First-principles data

Task: estimate the r2SCAN on HSE06 geometries result for an Al substitutional on Ga complexed with interstitial N in hexagonal gallium(III) nitride (charge +2, spin 1/2, about C1 symmetry, nucleus: N with 1 N at 1.18 Å and 1 Al at 1.91 Å, part of the defect and with the most spin) (remark: in a test radical the isotropic part was over 25% off the all-electron value).
Answer: isotropic hyperfine parameter A_iso of ¹⁴N 28.5 MHz and ¹⁴N dipolar HFCC A_dip (A∥ = A_iso + 2A_dip) 29.7 MHz

Q: What does PBEsol on HSE06 geometries give for Cr on Si's site in β-Si3N4 [P63/m] (charge 0, spin 1, about Cs symmetry, nucleus: N with 2 Si at 1.73 Å and 1 Cr at 1.83 Å, 1.83 Å from the atom with the most spin)?
A: The isotropic hyperfine parameter A_iso of ¹⁴N is -4.84 MHz, the ¹⁴N dipolar HFCC A_dip (A∥ = A_iso + 2A_dip) is -0.52 MHz, the ¹⁴N nuclear quadrupole coupling constant is -1.29 MHz and the spin-up minus spin-down electron count in the atom's Voronoi cell is 0.033 electrons.